1. MgSeO3·H2O (Pmn21): r²SCAN+rVV10 magnetic moment per atom 0.00 μ_B/atom
2. Cs4CaMg3F12 (R-3m): DFT (r2SCAN) magnetic moment per atom 0.00 μ_B/atom
3. Na4SO5 (C2/c): DFT (r2SCAN) magnetic moment per atom 0.00 μ_B/atom
4. K3AuSn4 (Pmmn): DFT (r2SCAN) magnetic moment per atom 0.00 μ_B/atom
5. Cr(SO4)Cl (P4/nmm): DFT (r2SCAN) magnetic moment per atom 0.00 μ_B/atom
6. Co3Ni (P63/mmc): DFT-PBEsol magnetic moment per atom 1.37 μ_B/atom
7. Ca2IrAu (Fm-3m): DFT-PBE magnetic moment per atom 0.00 μ_B/atom
8. NaTl2RhF6 (Fm-3m): DFT (r2SCAN) magnetic moment per atom 0.00 μ_B/atom
9. KIF (I4/mmm): r²SCAN+rVV10 magnetic moment per atom 0.00 μ_B/atom
10. Fe3GeN (P-4m2): DFT (r2SCAN) (remark: the magnetic order is undecided) magnetic moment per atom 0.00 μ_B/atom
11. NaPd3GeP (Imm2): DFT (r2SCAN) magnetic moment per atom 0.00 μ_B/atom
12. Eu2NH2 (P-3m1): DFT (r2SCAN) (remark: the magnetic order is undecided) magnetic moment per atom 0.00 μ_B/atom
13. Sr4CrOsTc2O12 (P-1): DFT (r2SCAN) magnetic moment per atom 0.00 μ_B/atom
14. MnPoO3 (Pnma): r²SCAN+U magnetic moment per atom 0.00 μ_B/atom
15. BiThGeTaO8 (I-4): hybrid DFT (HSE06) magnetic moment per atom 0.00 μ_B/atom
16. CaSiF6 (Fm-3m): r²SCAN0 magnetic moment per atom 0.00 μ_B/atom
17. MgRu4Sn3 (R3): DFT (r2SCAN) magnetic moment per atom 0.00 μ_B/atom
18. K2NiF4-type Sr2VO4: PBE+U magnetic moment per atom 0.00 μ_B/atom
19. Na2PdH2 (I4/mmm): r²SCANh magnetic moment per atom 0.00 μ_B/atom
20. SrMgTiO4 (Aem2): DFT (r2SCAN) magnetic moment per atom 0.00 μ_B/atom
21. CH9P2O2N (P1): r²SCAN+rVV10 magnetic moment per atom 0.00 μ_B/atom
22. C15 GdFe2 (Fd-3m): DFT-PBE magnetic moment per atom 1.21 μ_B/atom [experimental value: saturation moment per atom = 1.2 μB (C15 Laves (MgCu2 type))]
23. NaFe11O16 (P1): r²SCAN+U magnetic moment per atom 0.00 μ_B/atom
24. In2SbAs (P-4m2): r²SCAN+rVV10 magnetic moment per atom 0.00 μ_B/atom